We ran HSE06 on Na2CoFeF8 (Cmmm) and found that its sizes of the largest moments within atomic spheres (Fe) is 4.07 μB, its sizes of the largest moments within atomic spheres (Co) is 3.14 μB and its sizes of the largest moments within atomic spheres (F) is 0.16 μB.